gas-phase dissociation GeF4(thf) → GeF4 + THF, thf: tetrahydrofuran by B2GP-PLYP-D3(BJ)//ωB97X-D3(BJ) (remark: not checked against measurements) -> 0 K bond dissociation energy 0.62 eV
methyl-functionalized amorphous SiO2 (model of SiOCH) with 2.8 Si-CH3/nm² and 1.4 OH/nm², reaction O-H* + Ru(cymene)(chd) → O-Ru(chd)(cymene·H)* (Ru(cymene)(chd) = (1,3-cyclohexadiene)(p-cymene)ruthenium) at a full inhibitor layer of bis(dimethylamino)dimethylsilane (bound by SiMe2(NMe2)2 + H* → SiC4H12N* + C2H7N; 0.7 per nm²), supercell area of 1.45 nm² by ωB97M-V//r²SCAN+rVV10 (remark: not checked against measurements; one patch of a glass that a learned potential made; the slab may have a lower form) -> E(adsorbed products) − E(separated reactants) 0.15 eV
InGaZnO4 (space group P2/m), Si on Ga's site next to interstitial F, Ga and Zn ordered in rows, charge +1, spin 1/2, about C1 symmetry, nucleus: O with 1 Ga at 1.87 Å and 2 Zn at 1.96 to 2.05 Å, 2.25 Å from the atom with the most spin by hybrid DFT (HSE06) (remark: a lower, rearranged state exists) -> isotropic hyperfine interaction with the oxygen-17 nucleus -77.8 MHz, ¹⁷O anisotropic HFCC A_aniso (A∥ = A_iso + 2A_aniso) -53.7 MHz, nuclear quadrupole coupling constant of ¹⁷O -4.30 MHz, η_Q 0.76, integrated spin magnetization in the atom's Voronoi volume 0.322 electrons, s-projected spin magnetization within the atom's PAW sphere 0.012 electrons
reaction 1/2 [Cu(iPr-amd)]2(g) → Cu(s) + 4/3 CH3CCH(g) + C2H2(g) + 2 HCN(g) + 23/6 H2(g), iPr-amd: N,N'-diisopropylacetamidinate by ωB97M-V with measured sublimation enthalpies (remark: this method missed its lab check) -> reaction enthalpy ΔH at T = 298 K 8.74 eV
H/Si0.5Ge0.5(100)-(2×1) (two H per dimer, one on each atom), reaction Ge-H* + SiH4 → Ge-SiH3* + H2, supercell area of 1.22 nm² by rev-vdW-DF2//r²SCAN+rVV10 (remark: r2SCAN+rVV10 missed its lab check on barriers; one random arrangement of the alloy) -> E_a from the adsorbed state 1.79 eV, TS energy relative to separated reactants 1.59 eV
m-hafnia, Au substituting for Hf (AuHf), net magnetization 1 μB (q = -4), 0 μB (q = -5) by HISS (remark: it has rearranged away from the named sites; one charge is never the lowest (negative U); an unsure charge correction; such values missed their lab check) -> E_rel (q = -4, from the q = -5 geometry) 1.27 eV, mean number of phonons emitted (Huang–Rhys factor) on relaxing in charge state -4 from the charge -5 geometry 59, effective phonon energy ħΩ in charge state -4, along the -4/-5 configuration coordinate 18 meV, E_rel (q = -5, from the q = -4 geometry) 1.52 eV, mean number of phonons emitted (Huang–Rhys factor) on relaxing in charge state -5 from the charge -4 geometry 63, effective phonon energy ħΩ in charge state -5, along the -4/-5 configuration coordinate 21 meV
body-centered cubic molybdenum, r²SCAN geometry by HSE06 + Boltzmann transport with a constant mean free path (remark: the same calculation in r2SCAN missed its lab check; the mean Hall coefficient's sign depends on the scattering that is assumed) -> normal Hall coefficient at 295 K (low field, negative for n-type conduction) -0.046 ×10⁻¹⁰ m³/C
clean (110) surface of tungsten, bis(cyclopentadienyl)dihydridomolybdenum adsorbed on a full inhibitor layer of aniline (bound by aniline → C6H6N* + ½ H2; 2.0 per nm²), less one molecule per cell,, at a gas pressure of 10 Pa, in a 1.48 nm² simulation cell by transition-state theory on rev-vdW-DF2//r²SCAN+rVV10 (remark: not checked against measurements; with estimated vibrations) -> lg θ_eq for molecular adsorption at 250 °C, with no reactions considered 0.0
gas-phase silyl group transfer between Pt(CH2CHCH2)2 and SiH4 producing Pt(CH2CHCH2)(SiH3) and CH3CHCH2 by transition-state theory with Eckart tunneling on PBE0-D3(BJ)//ωB97X-D3(BJ) (remark: not checked against measurements; part of the path wasn't followed, so the barrier may be higher; the pair may be trapped as a complex) -> log10 of the high-pressure-limit rate constant (cm³ molecule⁻¹ s⁻¹) at 100 °C -16.9, log10 of the high-pressure-limit rate constant (cm³ molecule⁻¹ s⁻¹) at 200 °C -15.9, log10 of the high-pressure-limit rate constant (cm³ molecule⁻¹ s⁻¹) at 300 °C -15.2, log10 of the high-pressure-limit rate constant (cm³ molecule⁻¹ s⁻¹) at 400 °C -14.7
2-atom Mo cluster on CH3-terminated Si(111), with one CH3 per top-layer Si atom, most favorable adsorption geometry found, cluster unreacted with the surface by DFT (PBEsol) (remark: the same calculation in r2SCAN+rVV10 missed its lab check; rests on an intact structure that is metastable against reacting with the surface) -> excess energy per atom relative to the bulk metal 4.70 eV, binding energy per atom relative to free atoms (positive = bound) 2.42 eV
clean GaAs(110), reaction AsH3(g) → AsH2* + H* (dissociative adsorption; AsH2 goes to the Ga atom and H to the As atom) at two top atoms that surface each other across a trough (bare Ga and bare As), 1.35 nm² cell by transition-state theory on rev-vdW-DF2//r²SCAN+rVV10 (remark: r2SCAN+rVV10 missed its lab check on barriers) -> log₁₀ of the rate of crossing the barrier from the gas, per free site, in s⁻¹, at p = 1 Torr and T = 400 °C 2.8, log₁₀ of the rate of crossing the barrier from the gas, per free site, in s⁻¹, at p = 1 Torr and T = 550 °C 2.7, log₁₀ of the rate of crossing the barrier from the gas, per free site, in s⁻¹, at p = 1 Torr and T = 700 °C 2.7, log10 k_ads→TS (k in s⁻¹) at 400 °C 9.7, log10 k_ads→TS (k in s⁻¹) at 550 °C 10.2, log10 k_ads→TS (k in s⁻¹) at 700 °C 10.5
single gas-phase pair of neutral Ti and Hf atoms, lowest state found, head-on (180° c.m. scattering), c.m. energies by scalar-relativistic ωB97M-V (remark: not checked against measurements) -> closest-approach distance at 300 eV 0.835 Å, closest-approach distance at 1000 eV 0.615 Å, closest-approach distance at 3000 eV 0.4406 Å
tetragonal polymorph of HfO2 (P42/nmc) with cerium replacing 6.25% of the host cations, epitaxial constraint: polar phase (001), biaxial strain -3%, orientation of lowest energy for this phase, 1 SQS, Hf30Ce2O64 by DFT-LDA (remark: the same calculation in r2SCAN+rVV10 missed its lab check; functionals disagree widely) -> mean static k value at fixed strain 40.7, static relative permittivity perpendicular to the film (constant strain, fourfold axis normal to the film) 19.0, lowest eigenvalue of the clamped static dielectric tensor 19.0, middle principal static relative permittivity at fixed strain 44.6, largest principal static dielectric constant at fixed strain 58.4
In-Ga-Zn oxide (amorphous, 10:1:1 metal atomic ratio), O atom (bonded to 4 In; 2.63 Å from the defect) at an O vacancy holding two H (charge 0; as two H on metals; the missing O was bonded to 4 In; nearest metals In at 2.1 Å, In at 2.2 Å, In at 2.3 Å, In at 2.3 Å and In at 3.4 Å) by LAK on r²SCAN geometries (remark: such values missed their lab check; a learned potential made the glass) -> ¹⁷O C_Q -0.97 MHz
Al0.67Sc0.33N:Y (8.33 cat%), layered hexagonal structure with the layers fixed flat, in-plane lattice fixed to that of wurtzite (0001) at +3% biaxial strain, one Al28Sc16Y4N48 special quasirandom structure by DFT (r2SCAN) (remark: not checked against measurements) -> a-axis lattice parameter 3.429 Å, unit-cell parameter c 4.456 Å
a-Si2N2O (NH2: 1.7 nm⁻², OH: 3.4 nm⁻², NH: 3.4 nm⁻²), reaction N-H* + GeH4 → N-GeH3* + H2, at a gas pressure of 10 Pa, in a 1.18 nm² simulation cell by transition-state theory on r²SCAN+rVV10 (remark: this method missed its lab check on sticking probabilities; its edge-sharing tetrahedra may be unusually reactive; one patch of a glass that a learned potential made; the slab has a lower form; with estimated vibrations) -> log10(r_net / s⁻¹) per site at 150 °C, competing reactions neglected -18.0, log10(r_net / s⁻¹) per site at 250 °C, competing reactions neglected -14.4, log10(r_net / s⁻¹) per site at 350 °C, competing reactions neglected -12.0, log10(r_net / s⁻¹) per site at 450 °C, competing reactions neglected -10.2
In-Ga-Zn oxide (amorphous, 1:2:1 metal atomic ratio), In atom (bonded to 5 O; 3.66 Å from the defect) at an O vacancy holding one H (charge +1; as H on metal; the missing O was bonded to 1 In, 2 Ga and 1 Zn; nearest metals Ga at 1.8 Å, In at 2.0 Å, Ga at 2.5 Å, Zn at 2.6 Å and Ga at 3.7 Å) by HSE06 on r²SCAN geometries (remark: such values missed their lab check, which had only other elements; a learned potential made the glass) -> C_Q(¹¹⁵In) -325 MHz
monoclinic ZrO2 (space group P21/c), Ir on Zr's site, in its lowest form at each charge by hybrid DFT (HSE06) (remark: the spin is unsure; the supercell may bias an open shell's anisotropy; not checked against measurements) -> strain derivative of the defect formation energy, dE_f/dε, for biaxial tension in the (001) plane, q = +1, E_F at the VBM 160 meV/%, dE_f/dε (uniaxial stress ∥ [100], tensile ε > 0, q = +1, E_F = E_VBM) 45 meV/%
near-interface oxygen vacancy in a-SiO2/a-InGaZnO4, 0.7 Å into the amorphous InGaZnO4 from interface 2, total charge +1, reaction: H in the O vacancy → the vacancy + H on a nearby anion by HISS (remark: one path at one site in one model; the reactants have a lower arrangement; the products have a lower arrangement; not checked against measurements) -> energy of reaction (final minus initial state) 0.53 eV
the aqueous equilibrium [Ga(H3SiO4)(H2O)5]²⁺ + H3SiO4⁻ ⇌ [Ga(H3SiO4)2(H2O)4]⁺ + H2O, ligand, in any protonation state: silicate by PBE0-D3(BJ)/SMD//B3LYP-D4 with no outer waters (remark: the same calculation in ωB97M-V/SMD missed its lab check; the method's mean absolute error on like measurements is 8.8 log units) -> log K for binding at 25 °C 17.2
gas-phase reaction [B(iBu)3]2 → 2 B(iBu)3 by PBE0-D3(BJ) (remark: not checked against measurements; the dimer is a loose pair) -> ΔH_diss(298 K) 28.8 kJ mol⁻¹, reaction entropy ΔS_r (298 K, 1 bar) 179 J/(mol K)
Ru(EtCp)(dmpd) adsorbed on Ru(10-15), dmpd: 2,4-dimethylpentadienyl by RPBE//rev-vdW-DF2 (remark: the same calculation in rev-vdW-DF2 missed its lab check on binding energies) -> adsorption Gibbs free energy ΔG_ads(T, p) at T = 200 °C and p = 10 Pa, harmonic approximation -0.24 eV, adsorption Gibbs free energy ΔG_ads(T, p) at T = 300 °C and p = 10 Pa, harmonic approximation 0.04 eV, adsorption Gibbs free energy ΔG_ads(T, p) at T = 400 °C and p = 10 Pa, harmonic approximation 0.32 eV
interstitial F in a non-crystalline In-Ga-Zn mixed oxide (In:Ga:Zn = 4:2:3 by moles of metal), fluoride site in the -1 state, F bound to 2 In (2.09, 2.09 Å), E_F at the CB edge, ref. ½F2 by HSE06 (relaxed in HSE06) (remark: a learned potential made the glass; not checked against measurements; one site in one model; includes a lasting rearrangement of the glass) -> E_form, charge state -1 -4.01 eV
a-Al2O3 with an OH site density of 7.2 sites/nm², H2 adsorbed on a full inhibitor layer of acetic acid (bound by AcOH + OH* → C2H3O2* + H2O; 5.4 per nm²), at a gas pressure of 10 Pa, in a 1.11 nm² simulation cell by transition-state theory on HSE06-D3(BJ)//r²SCAN+rVV10 (remark: r2SCAN+rVV10 missed its lab check on layers' densities and losses; one patch of a glass that a learned potential made; the reference surface relaxed to a lower form; the slab has a lower form) -> lg θ_eq for molecular adsorption at 250 °C, with no reactions considered -7.8
β-silicon nitride (space group P63/m, No. 176), P substituting for Si (PSi), net magnetization 0 μB (q = +1), 1 μB (q = 0) by hybrid DFT (HSE06) (remark: one charge is never the lowest (negative U)) -> (1+/0) CTL above the VBM 4.73 eV, (1+/0) CTL below the CBM 1.04 eV
MoCl3(NH2) → MoCl2(NH2) + Cl (gas phase) by PBE0-D3(BJ)//ωB97X-D3(BJ) (remark: not checked against measurements) -> 0 K bond dissociation energy 3.38 eV
bare (101)-oriented anatase TiO2 substrate, ordered monolayer of the phosphonic acid C12H27O3P (R-PO(OH)2 → RPO3H* + H*, R = dodecyl, H* on a surface anion), molecules packed at 3.45 per nm², 2 to a cell by rev-vdW-DF2 (remark: this kind of calculation missed its lab check; such changes were mostly too negative) -> coating-induced vacuum level shift without band bending -1.34 eV
HZO (HfZrO4) (space group Pc, No. 7), Pt substituting for Hf (PtHf), net magnetization 1 μB (q = +1), 0 μB (q = 0) by HISS + one-dimensional multiphonon theory with HSE06 coupling (remark: the host also self-traps holes; from an extrapolated curve; such values missed their lab check badly, and real capture can be far faster) -> direct nonradiative multiphonon hole capture cross section at T = 300 K, initial charge state 0 7e-15 cm²
wurtzite GaN with In on 41.7% of the cation sites, stress-free, one quasi-random Ga28In20N48 cell, uniform polarization reversal through the layered hexagonal structure by DFT-LDA (remark: not checked against measurements) -> polarisation switching barrier 402.5 meV per formula unit, reaction energy of polarization switching, E_final − E_initial, without dopant rearrangement -0.4 meV per formula unit, spontaneous polarization P_s (half the switched charge along c) 124.4 μC cm⁻²
CH2C(CH2)N* → CH2C(CH)N* + H* on the Si-terminated TaSi2(10-12) surface by rev-vdW-DF2 (remark: this method missed its lab check; the surface itself rearranges) -> activation energy from the adsorbed reactant 0.91 eV
beta-silicon carbide, Ni substituting for Si (NiSi), net magnetization 2 μB (q = 0), 3 μB (q = -1) by DFT (r2SCAN) -> generalized coordinate change ΔQ, charge states 0/-1 0.68 amu^½ Å, maximum displacement of any atom between the q = 0 and q = -1 geometries 0.05 Å
single gas-phase pair of neutral Ti and Ge atoms, different orbitals for different spins, lowest state found by scalar-relativistic r²SCAN -> excess of α over β electrons at an interatomic distance of 2.2 Å 4